First-principles data

Rb2HfS3 (Cmc2_1) | DFT-PBE | calculated bandgap energy: 2.0 eV
K2MnV2O7 (P-421m) | r2SCAN+U (remark: the magnetic order is undecided) | net spin moment: 0.0 μB per atom
Rb2ThBr6 (P2_1/c) | r2SCAN+rVV10 | formation enthalpy: -2.0 eV atom⁻¹
Cs2MoBr2Cl4 (I4/mmm) | r2SCAN+U+rVV10 | net spin moment: 0.0 μB per atom
MnHfTaO6 (Fdd2) | DFT-PBE | volume: 13 Å3/atom
CsRbZrF6 (P6_3mc) | DFT-r2SCAN | volume: 19 Å3/atom
stannic fluoride (SnF4) (I4/mmm) | r2SCAN+rVV10 | calculated density: 5.11 g/cm^3 | energy relative to competing phases: -539 meV atom⁻¹ | cohesive energy (E_coh): 4.08 eV atom⁻¹ [measured: density = 4.78 g/cm³ (292 K), cohesive energy = 3.69 eV per atom (heats of formation)]
MnRuCl6 (C2) | r2SCAN+rVV10 (remark: the magnetic order is undecided) | net spin moment: 0.4 μB per atom
Mg4CdTe5 (R3m) | DFT-HSE06 | calculated minimum direct energy gap: 2.53 eV
Ru2AsP3 (Pm) | DFT-r2SCAN | volume: 15 Å3/atom
LiCaBi (F-43m) | a learned potential, on a structure that the potential relaxed and DFT didn't | volume of the MLFF-optimized structure without DFT optimization: 30.52 Å3/atom | MLIP formation energy (MLIP-relaxed structure, no DFT relaxation): -0.808 eV atom⁻¹ | MLP-predicted formation energy with respect to competing phases for a structure relaxed by the MLP only, without DFT: 110 meV atom⁻¹
V7O3 (C2/m) | DFT-r2SCAN | formation enthalpy: -1.4 eV atom⁻¹
CsVCl2F (Cmcm) | r2SCAN+rVV10 | calculated bandgap energy: 2.3 eV
InIrS (Pmn21) | DFT-HSE06 | calculated minimum direct energy gap: 1.33 eV
Cs4Ni3IrO8 (Amm2) | DFT-r2SCAN (remark: the magnetic order is undecided) | net spin moment: 0.1 μB per atom
KMn2Cl6 (I-42m) | r2SCAN+U+rVV10 | formation enthalpy: -1.6 eV atom⁻¹